Computed values

formula & system & functional & remark & reaction entropy at 298 K and 1 bar [J/(mol K)] & zero-point contribution to the reaction enthalpy [kJ/mol] \\
\hline
silyl-transfer reaction IrH(CO)4 + Si2H6 → Ir(SiH3)(CO)4 + SiH4 in the gas phase & - & ωB97X-D3(BJ) & - & -15.1 & -0.9 \\
the gas-phase protolysis Ni(acac)2 + N2H4 → Ni(NH2NH)(acac) + Hacac & Hacac: acetylacetone (enol), acac: acetylacetonate & ωB97X-D3(BJ) (ωB97X-V for some structures) & a ground state's spin is unsure & -3.6 & 3.9 \\
gas-phase protolysis MoCp(CO)2(NO) + HCl → MoCl(CO)2(NO) + CpH & - & ωB97X-D3(BJ) & - & 37.9 & 6.1 \\
gas-phase reaction Al(CH3)3 + cyclo[OSiH2OSiH2] → Al(OSiH2OSiH2CH3)(CH3)2 & second reactant: a molecular model of a siloxane ring of two Si; surface modeled: silica & ωB97X-D3(BJ) & the new group bends back onto the metal, which a surface may not allow & -149.4 & 9.7 \\
the gas-phase addition MoO2Br2 + BH3 → MoH(O)(BH2O)Br2 & - & ωB97X-D3(BJ) & - & -129.7 & 10.6 \\
gas-phase abstraction Ir(EtCp)(cod) + H → Ir(cyclo[C(CH2CH2)CHCHCHCH])(cod) + H2 & cod: 1,5-cyclooctadiene & ωB97X-D3(BJ) & - & 24.0 & -13.1 \\
metathesis reaction WO2Cl2 + Si2H6 → WH(O)2Cl + SiH3SiH2Cl in the gas phase & - & ωB97X-D3(BJ) & - & 24.7 & 0.9 \\
the gas-phase protolysis GaF3 + HCOOH → Ga(HCOO)F2 + HF & - & ωB97X-D3(BJ) & - & -26.7 & -5.5 \\
the gas-phase oxidative addition Ru(dmbd)(CO)2 + Si2H6 → Ru(SiH3)2(dmbd)(CO)2 & dmbd: 2,3-dimethylbutadiene & ωB97X-D3(BJ) & the bond is only partly broken in the product & -197.2 & 15.4 \\
gas-phase reaction MoF6 + Si(NH2)4 → Mo(NHSi(NH2)3)F5 + HF & second reactant: a molecular model of an amino group; surface modeled: silicon nitride & ωB97X-D3(BJ) & - & 4.6 & -7.8 \\
gas-phase reaction Si(OCH3)3(CH2CH2CH3) + Si(OH)(OSiH3)3 → Si(OCH3)2(CH2CH2CH3)(OSi(OSiH3)3) + CH3OH & second reactant: a molecular model of a lone silanol; surface modeled: silica & ωB97X-D3(BJ) & - & -62.1 & 3.9 \\
silyl-transfer reaction MoCl5 + Si2H6 → Mo(SiH3)Cl4 + SiH3Cl in the gas phase & - & ωB97X-D3(BJ) & - & 9.7 & 3.4 \\
the gas-phase abstraction Ir(EtCp)(cod) + OH → Ir(cyclo[CH2CH2CHCHCH2CHCHCH])(EtCp) + H2O & cod: 1,5-cyclooctadiene & ωB97X-D3(BJ) & - & 15.2 & -4.6 \\
the gas-phase protolysis SiH2Cl2 + (CH3)2NNH2 → SiHCl2NHN(CH3)2 + H2 & - & ωB97X-D3(BJ) & - & -48.5 & -20.9 \\
gas-phase ligand exchange Cu(P(CH3)3)Cp + AlH3 → CuH(P(CH3)3) + AlH2Cp & - & ωB97X-D3(BJ) & - & 14.2 & 4.7 \\
gas-phase reaction between IrCl3 and CH3 yielding IrCl2 and CH3Cl by abstraction & - & ωB97X-D3(BJ) & - & -17.4 & 18.4 \\
gas-phase reaction between SiBr4 and SiH3 yielding SiBr3 and SiH3Br by abstraction & - & ωB97X-D3(BJ) & - & 24.2 & 8.1 \\
the gas-phase abstraction Ru(PhEt)(chd) + H → Ru(cyclo[C(CHCH3)CHCHCHCHCH])(chd) + H2 & PhEt: ethylbenzene, chd: 1,3-cyclohexadiene & ωB97X-D3(BJ) & - & 23.5 & -10.7 \\
metathesis reaction NbBr5 + Si2H6 → NbHBr4 + SiH3SiH2Br in the gas phase & - & ωB97X-D3(BJ) & - & 27.9 & 2.8 \\
gas-phase Si2H6 oxidative addition to the (acac)Rh fragment giving (acac)Rh(SiH3)2 & acac: acetylacetonate & ωB97X-D3(BJ) & a ground state's spin is unsure; a species has a lower, rearranged form; the bond is only partly broken in the product & -179.3 & 8.3 \\
gas-phase protolysis Ir(EtCp)(chd) + N2H4 → Ir(NH2NH)(chd) + EtCpH & EtCpH: 1-ethylcyclopentadiene, chd: 1,3-cyclohexadiene & ωB97X-D3(BJ) & - & 27.5 & -3.5 \\
vapor-phase conversion of Rh(acac)(CO) into RhH(SiHCl2)(acac)(CO) by oxidative addition of SiH2Cl2 & acac: acetylacetonate & ωB97X-D3(BJ) & - & -175.4 & 4.7 \\
homogeneous gas reaction of WO2Cl2 with CO yielding WOCl2 and CO2 by transfer of an oxygen atom & - & ωB97X-D3(BJ) & - & 15.1 & 6.5 \\
gas-phase reaction MoOF4 + SiH3OSiOSiH3 → MoO(SiF(OSiH3)2)F3 & second reactant: a molecular model of a twofold Si, which is a silylene; surface modeled: silica & ωB97X-D3(BJ) & - & -164.4 & 6.9 \\